Calculated properties

Task: estimate the r2SCAN result for ErPdSi (No. 59).
Answer: resistivity–mean free path product along the worst axis 41.5 ×10⁻¹⁶ Ω m²

Q: What does r2SCAN give for CaMgPt2Ge2 (No. 164)?
A: The real part of the dielectric function at 633 nm is -4.1 and the imaginary dielectric function ε2(633 nm) is 8.6.

Q: What does r2SCAN+rVV10 give for Sr6Bi2PN (P21/c)?
A: The C11 is 65.7 GPa, the C12 is 29.8 GPa, the C13 is 27.1 GPa, the C22 is 64.3 GPa, the C23 is 21.0 GPa and the C33 is 80.1 GPa.

Q: What does r2SCAN give for W2Ru3Ir3 (Pm) (remark: metallic, and in good metals electrons carry most of the heat)?
A: The bulk modulus divided by modulus of rigidity is 1.65, the speed of sound (longitudinal) is 6.00 km/s, the speed of sound (transverse waves) is 3.47 km/s, the mean sound speed is 3.86 km/s, the Debye temperature (ΘD) is 474 K and the κL,min is 1.2 W m-1 K-1.

Q: What does r2SCAN give for La2Mn2Si2C (No. 12)?
A: The C46 is 5.7 GPa.

Q: What does r2SCAN give for Sc3Hf4ZrN8 (No. 166)?
A: The plasma frequency ωp is 6.50 eV, the rms electron group velocity at EF is 8.61 ×10⁵ m/s, the figure of merit ρ0λ is 10.5 ×10⁻¹⁶ Ω m², the lowest free-carrier plasma energy is 6.39 eV, the maximum plasma frequency is 6.70 eV and the ρλ along the most favorable axis is 10.1 ×10⁻¹⁶ Ω m².

Q: What does r2SCAN+U give for BaMn3(P2O7)2 (No. 14)?
A: The bulk modulus divided by modulus of rigidity is 2.04, the speed of sound (longitudinal) is 6.03 km/s, the speed of sound (transverse waves) is 3.28 km/s, the mean sound speed is 3.66 km/s, the Debye temperature (ΘD) is 467 K and the κL,min is 1.3 W m-1 K-1.

Q: What does r2SCAN give for La2ZrRh4As3 (No. 115)?
A: The magnitude of CQ(Zr) is 24.8 MHz and the highest Zr NQR frequency is 7.43 MHz.